[PET-OMAD-S (machine-learned potential)] Y3PtAuAgIn3 (P3), neutral Ag-on-In antisite, 27-atom cell, from the pure elements: ΔEf = 0.6 eV